First-principles data

pristine Mo(110), band of the symmetric stretch of H bonded to Mo and Si (mixed with the antisymmetric stretch of H bonded to Mo and Si; 2 modes per cell) at the reacting site before the step Cl* + SiH3* → SiH3Cl (earlier: SiH3Cl dissociates at its bond to Cl), 1.1 nm² cell by r²SCAN+rVV10 -> share of the named motion in the band 67 %
a-In-Zn-O (cation ratio In:Zn = 5:1), O atom (bonded to 3 In and 1 Zn; 2.96 Å from the defect) at an O vacancy holding one H (charge +1; as H on metal; the missing O was bonded to 1 In and 2 Zn; nearest metals Zn at 1.8 Å, Zn at 1.9 Å, In at 2.0 Å, In at 3.2 Å and In at 3.7 Å) by r2SCAN meta-GGA (remark: not checked against measurements; a learned potential made the glass; without the cell's charged background, about 0.2 eV higher per unit of positive charge; with the core hole its sign may differ) -> initial-state O 1s binding-energy shift (relative to its element's mean in the defect-free film) 0.33 eV, initial-state O 1s binding-energy shift (relative to the same atom without the defect) 0.03 eV
amorphous In-Ga-Zn oxide (In:Ga:Zn = 1:3:2), O atom (bonded to 2 Ga and 1 Zn; 2.62 Å from the defect) at interstitial H (charge -1; as H on metal; nearest metals Ga at 1.8 Å, Zn at 1.8 Å, Zn at 2.8 Å, In at 2.9 Å and Ga at 3.1 Å) by r2SCAN meta-GGA (remark: not checked against measurements; a learned potential made the glass; usually not the lowest form at this charge; without the cell's charged background, about 0.2 eV higher per unit of positive charge; with the core hole its sign may differ) -> initial-state O 1s binding-energy shift (relative to its element's mean in the defect-free film) -0.17 eV, initial-state O 1s binding-energy shift (relative to the same atom without the defect) -0.34 eV
CH3C(CH3)N adsorbed on Al-terminated Ni2Al3(10-11) by optB88-vdW//rev-vdW-DF2 (remark: the same calculation in rev-vdW-DF2 missed its lab check) -> formation energy (against CH4(g), NH3(g) and H2(g)) 1.01 eV
the gas-phase ligand exchange SiHCl(CH3)2 + BH3 → SiH2ClCH3 + BH2CH3 by CCSD(T)//ωB97X-D3(BJ) (remark: not checked against measurements) -> activation enthalpy at 298 K (from separated reactants, singlet path) 59.8 kJ/mol
BN, recoiling B atom, hexagonal BN structure, bonded to 3 N, 192-atom cell at 0 K, at r2SCAN+rVV10's lattice, kicked along [-0.46 -0.54 1 -0.4], 46° from pointing at a bonded neighbour, on a line that passes 1.0 Å from the N atom 1.0 Å ahead, one trajectory after a recoil of 24.8 eV by r²SCAN molecular dynamics -> number of vacant B sites left 1, number of vacant N sites left 0.00, number of atoms left out of place (interstitial, shifted or on another element's site) 8, number of atoms that took a like atom's site 0.00, final distance of the struck atom from its site 3.9 Å
rutile GeO2, Ge-vacancy-assisted migration of Ge-site Ta, path: the lowest for long-range travel along one line, charge -3 by r2SCAN meta-GGA (remark: not checked against measurements) -> lowest principal value of the saddle's elastic dipole less the ground state's orientation average (positive if it expands the crystal) 2.7 eV, middle principal value of the saddle's elastic dipole less the ground state's orientation average (positive if it expands the crystal) 15.1 eV, highest principal value of the saddle's elastic dipole less the ground state's orientation average (positive if it expands the crystal) 17.0 eV
monoclinic HfO2, Zr-Zr pair (Zr_Hf–Zr_Hf), charge -1, spin 1/2, about C1 symmetry, nucleus: Hf with 7 O at 2.05 to 2.24 Å, 3.43 Å from the atom with the most spin by HSE06 hybrid DFT -> net spin on the atom (in its Voronoi cell) 0.020 electrons, net s spin on the atom (in its PAW sphere) 0.001 electrons, net d spin on the atom (in its PAW sphere) 0.019 electrons
ZnO, Cu-Li pair (Cu_Zn–Li_Zn), charge -1, spin 1/2, about Cs symmetry by DD-PBE0 on HSE06 geometries -> net spin on all the Cu atoms 0.78 electrons, net spin on all the Li atoms 0.00 electrons, net spin on all the O atoms 0.21 electrons, net spin on all the Zn atoms 0.01 electrons
gas-phase dissociative ionization e⁻ + Pt(CO)2(py) → Pt(CO)(py) + CO⁺ + 2 e⁻, py: pyridine by B2GP-PLYP-D3(BJ)//ωB97X-D3(BJ) (remark: not checked against measurements) -> thermochemical threshold energy at 0 K 14.66 eV
the gas-phase insertion HfF4 + GeH2 → Hf(GeH2F)F3 by PBE0-D3(BJ)//ωB97X-D3(BJ) (remark: the same calculation in ωB97M-V missed its lab check on transition metals' reaction enthalpies; the bond is only partly broken in the product) -> reaction enthalpy at 298 K -63.6 kJ/mol
Si diffusion along the Σ19 (116)[1-10] symmetric tilt grain boundary in bcc W by RPBE (remark: the same calculation in r2SCAN missed its lab check; may depend on the cell's width) -> migration barrier of the Si interstitial or interstitialcy (along [33-1]) 4.33 eV
AlN (space group P63mc), C on N's site at the perfect basal screw dislocation, Burgers vector 1/3⟨11-20⟩, line along ⟨11-20⟩, core structure: shuffle set, in the middle of a six-membered ring, one defect per 12.4 Å of line by r2SCAN meta-GGA -> distance from C to its nearest atom (at the core, charge -1) 1.94 Å, Löwdin charge of C (at the core, charge -1) -1.12 e, distance of its best site from the core's centre (charge -1) 1.4 Å, excess Voronoi volume of its best site in the clean core (charge -1) 4.6 %
a-InGaZnO (In:Ga:Zn = 2:1:2), O atom (bonded to 1 In, 1 Ga and 2 Zn at 1.91 to 2.19 Å), defect-free, quenched sample 6 by r2SCAN meta-GGA (remark: such values missed their lab check; a learned potential made the glass) -> quadrupole coupling C_Q of ¹⁷O 1.99 MHz, field-gradient asymmetry η 0.67
a free-standing (-111) film of 6 cation layers cut from monoclinic (P21/c) ZrO2, bare, doped with 1 Ge for Zr per 44 Å² cell, dopants in the outermost cation layer by r²SCAN+rVV10 (remark: not checked against measurements) -> mean change on doping in the bond vectors of cation layer 1 (counted from the face near the dopants) 0.54 Å, mean change on doping in the bond vectors of cation layer 2 (counted from the face near the dopants) 0.20 Å, mean change on doping in the bond vectors of cation layer 3 (counted from the face near the dopants) 0.08 Å, mean change on doping in the bond vectors of cation layer 4 (counted from the face near the dopants) 0.03 Å, mean change on doping in the bond vectors of cation layer 5 (counted from the face near the dopants) 0.01 Å, mean change on doping in the bond vectors of cation layer 6 (counted from the face near the dopants) 0.01 Å
cubic diamond (C), Pt on a lattice site, net spin 0 μB at charge 0 and 1 μB at charge -1, in a metastable form at charge -1 by DD-r²SCAN (remark: the spin is unsure; such values missed their lab check) -> relaxation energy (charge 0, from the geometry of charge -1) 0.17 eV, Huang Rhys factor (charge 0, from the geometry of charge -1) 4.2, effective phonon energy (charge 0, along the 0/-1 configuration coordinate) 42 meV, relaxation energy (charge -1, from the geometry of charge 0) 0.15 eV, Huang Rhys factor (charge -1, from the geometry of charge 0) 3.8, effective phonon energy (charge -1, along the 0/-1 configuration coordinate) 39 meV
missing gallium atom with added H near the interface of amorphous HfO2 on amorphous InGaZnO4, 1.0 Å into the amorphous InGaZnO4 from interface 1 by HISS (remark: one site in one model; a metastable level in HSE06; includes a wider rearrangement of the stack; an unsure charge correction; the same calculation in HSE06 missed its lab check) -> transition level above valence band of amorphous InGaZnO4 (+3/+2) 2.36 eV
surface-hydroxylated (0001) α-Al2O3 (areal density of bridging OH = 15.3 nm⁻²), adsorbed product of the step O-H* + Hf(NEtMe)4 → O-Hf(NEtMe)3* + HNEtMe, coverage 0.73 per nm² by r²SCAN on r²SCAN+rVV10 geometries (remark: the product may have lower forms) -> shift of the vacuum level by the adsorbate (relative to the adsorbate-free surface) 0.49 eV
GaN, As-Mg pair (As_N–Mg_Ga), in its lowest form at each charge by DD-r²SCAN (remark: the pair may not be bound; not checked against measurements) -> relaxation volume (charge -1, Fermi level at the valence band top) 19.0 Å³, relaxation volume (charge -1, Fermi level at the conduction band bottom) 12.9 Å³, slope of the formation energy with tensile biaxial strain in the (001) plane (charge -1, Fermi level at the valence band top) -391 meV/%, slope of the formation energy with tensile strain under uniaxial stress along [100] (charge -1, Fermi level at the valence band top) -132 meV/%
polar orthorhombic ZrO2 (space group Pca2_1) with 6.25% of the cations replaced by Sc and 3.12% by Mo, stress-free, one quasi-random Zr29Sc2MoO64 cell, uniform polarization reversal with the polar and spacer layers swapping roles by DFT (PBEsol) (remark: the same calculation in r2SCAN+rVV10 missed its lab check; another path to the same state is lower; real films switch at far lower fields) -> intrinsic coercive field from the path's steepest slope (forward) 14.3 MV/cm, intrinsic coercive field from the path's steepest slope (backward) 12.7 MV/cm
amorphous Ga-Zn oxide (Ga:Zn = 1:5), O atom (neighbours Zn at 1.91 Å (which has 4 O), Zn at 1.99 Å (4 O), Zn at 2.02 Å (4 O), Zn at 2.49 Å (5 O)), defect-free, quenched sample 7, 1 eV broadening, energy scale calibrated to ZnO's measured peak by r²SCAN with half a core hole (remark: not checked against measurements; a learned potential made the glass) -> peak cross-section of the O K-edge absorption (1st of 2 peaks) 1.16 Mb, peak cross-section of the O K-edge absorption (2nd of 2 peaks) 0.86 Mb
ZnInGaO4 (space group #160), Fe replacing Zn, ordered model, charge +2, 4 unpaired electrons, no free-carrier scattering, 1e20 defects/cm³ by PBEsol (partly with r²SCAN force constants) + T-matrix and Boltzmann transport (remark: the same calculation in r2SCAN missed its lab check on dopants that give free carriers; the defect's scattering is probably a little low; leaves out scattering by the defect's spin or reorientation; the real, disordered material conducts heat much less well) -> lattice thermal conductivity at 300 K (along c) 14.6 W/(m K)
gas-phase protolysis TaH3Cp2 + CH3SH → TaH2(CH3S)Cp2 + H2 by ωB97X-D3(BJ) -> Ta-S distance (new bond in the first product) 2.48 Å, Ta-S Mayer bond order (new bond in the first product) 1.06, Hirshfeld charge on the Ta in the first product 0.33 e, H-H distance (new bond in the second product) 0.76 Å, H-H Mayer bond order (new bond in the second product) 1.00
gaseous Mo(EtCp)2, name: bis(ethylcyclopentadienyl)molybdenum by G0W0@ωB97X-D3(BJ)//ωB97X-D3(BJ) (remark: not checked against measurements) -> binding energy of occupied level 25 (counted from the highest, with levels of like energy grouped) 22.1 eV, binding energy of occupied level 26 (counted from the highest, with levels of like energy grouped) 24.5 eV, binding energy of occupied level 27 (counted from the highest, with levels of like energy grouped) 26.6 eV
zinc-blende GaSb (space group F-43m), Sb on Ga's site, charge +2, atom: Ga with 4 Sb at 2.64 to 2.68 Å, 4.4 Å from the defect by r2SCAN meta-GGA -> Bader charge of Ga (ground state) 0.31 e, change in the Bader charge of Ga (from the perfect crystal) 0.00 e
a-In-Ga-O (cation ratio In:Ga = 1:1), Ga atom (bonded to 5 O; 2.96 Å from the defect) at interstitial H (charge -1; as a hydroxyl; nearest metals In at 2.5 Å, In at 2.5 Å, In at 2.6 Å, In at 2.8 Å and Ga at 3.0 Å) by LAK on r²SCAN geometries (remark: such values missed their lab check; a learned potential made the glass; metals trap two of the electrons, and in HSE06 such forms are almost never as stable as charge +1; includes a lasting rearrangement of the glass) -> quadrupole coupling C_Q of ⁷¹Ga -15.7 MHz
step CH3CH2I* → CH3CHI* + H* on hfac-precovered Ir(111) (1.9 hfac/nm²), 1.61 nm² cell, hfac: hexafluoroacetylacetonate by harmonic transition-state theory on r²SCAN+rVV10//rev-vdW-DF2 (remark: the same calculation in rev-vdW-DF2 missed its lab check on clean surfaces' barriers) -> log10 of the forward rate constant in s⁻¹ (200 °C) 5.5, log10 of the forward rate constant in s⁻¹ (300 °C) 6.6, log10 of the forward rate constant in s⁻¹ (400 °C) 7.4, log10 of the backward rate constant in s⁻¹ (300 °C, per site at unit coverages) 6.9
a Si dangling bond (backed by three N) with As in place of the Si near the interface of Si3N4 on the polar faces of Al0.25Ga0.75N, 5.1 Å into the amorphous Si3N4 from interface 2, the N face, (000-1), of Al0.25Ga0.75N against Si3N4 by HISS (remark: one site in one model; shallow levels aren't counted) -> stable charge with the Fermi level at the VBM of Al0.25Ga0.75N 0.00 e, stable charge with the Fermi level at the CBM of Al0.25Ga0.75N -2 e
organosilicate glass (SiCOH) with one methyl group to each Si (modelled as Si22C22O33H66), reaction Si-CH3 + CH3OH → Si-OCH3 + CH4 of one molecule with one Si-CH3 bond, at one 1.86 Å bond picked as typical, with the attacked Si bonded to 2 O and 2 C, and the leaving C to 3 H and 1 Si at angles of 110°, 111° and 112° to the bond by r²SCAN+rVV10 (remark: this method missed its lab check on reaction energies; the glass is a bond-switching model) -> free energy of reaction (each gas at 1 bar, with the by-product removed to the gas, 25 °C) -1.24 eV, free energy of reaction (each gas at 1 bar, with the by-product removed to the gas, 400 °C) -1.15 eV, free energy of reaction (each gas at 1 bar, with the by-product removed to the gas, 900 °C) -1.02 eV
bare Ru(0001), band of the antisymmetric stretch of H bonded to Ru and Si (mixed with the bend of SiH bonded to three Ru; symmetric stretch of H bonded to Ru and Si; one mode per cell) at the reacting site before the step SiH3* → SiH2* + H* (earlier: SiH4 dissociates at its bond to H), 1.0 nm² cell by rev-vdW-DF2 (remark: not checked against measurements; other bonds also changed, which the equation doesn't show) -> infrared intensity (per cell, field normal to the surface) 4.6 km/mol
Li-Y co-doped wurtzite ZnO with 8.33% Li and 8.33% Y on the cation sites, stress-free, one quasi-random Zn40Li4Y4O48 cell by r²SCAN+rVV10 -> effective coordination number of Zn 3.9, mean bond length of Zn 1.969 Å, effective coordination number of Li 3.9, mean bond length of Li 1.985 Å, effective coordination number of Y 4.2, mean bond length of Y 2.148 Å
alpha-GeSe (space group #62), Cu interstitial by DD-RSH-CAM (remark: a lower state may be missing; less sure for a partly filled d or f shell; this method missed its lab check) -> transition level below conduction band (+1/-1) 0.23 eV